Calculated properties

| Crystal | Symmetry | Case | Functional | Remark | Result |
|---|---|---|---|---|---|
| Nb2Co3Zn2(0001) slab | No. 166 | 12.6 Å film | r2SCAN | - | density of states within about 0.2 eV of the Fermi energy 0.510 states/eV per atom; near-EF spin polarization -4.19 %; maximum atom-resolved spin moment 1.450 μ_B |
| CmPd3 | - | (111) film, about 7 Å thick, with Pb for the outermost Cm | HISS | doubtful | density of states within about 0.2 eV of the Fermi energy 0.293 states/eV per atom |
| Ba4SrZn5 | P4/mmm | - | rev-vdW-DF2 | - | density of states within about 0.2 eV of the Fermi energy 0.834 states/eV per atom |
| HfTaS2Se2 | No. 12 | ultrathin sheet, 2 layers | rVV10 | - | density of states within about 0.2 eV of the Fermi energy 0.418 states/eV per atom |
| CeRu2P2(1 0 0) slab | No. 139 | 6.0 Å film | r2SCAN | doubtful: the cell's symmetry or starting geometry may have kept it from a lower structure | density of states within about 0.2 eV of the Fermi energy 1.307 states/eV per atom |
| Ti4IrCu(1 1 0) slab | No. 123 | 8.5 Å film | PBEsol | - | density of states within about 0.2 eV of the Fermi energy 1.112 states/eV per atom |
| NbVMo3(0 0 1) slab | No. 63 | 6.6 Å film | HSE06 | - | density of states within about 0.2 eV of the Fermi energy 0.780 states/eV per atom |
| TiVInC | No. 186 | - | BEEF-vdW | - | density of states within about 0.2 eV of the Fermi energy 0.632 states/eV per atom |
| Hf4C3N(1 1 0) slab | No. 123 | 9.2 Å film | rev-vdW-DF2 | - | density of states within about 0.2 eV of the Fermi energy 0.171 states/eV per atom |
| YTi2Rh2 | I4/mmm | (100) surface, 8.4 Å film | r2SCAN | - | density of states within about 0.2 eV of the Fermi energy 1.285 states/eV per atom |
| PrAu2In | Fm-3m | - | r2SCAN | - | density of states within about 0.2 eV of the Fermi energy 2.069 states/eV per atom; average vF 1.836 10⁵ m/s; near-EF spin polarization 73.42 %; maximum atom-resolved spin moment 2.168 μ_B |
| EuAl2Ge2 | P-3m1 | - | HSE12 | - | density of states within about 0.2 eV of the Fermi energy 0.075 states/eV per atom; near-EF spin polarization 52.48 %; maximum atom-resolved spin moment 6.943 μ_B |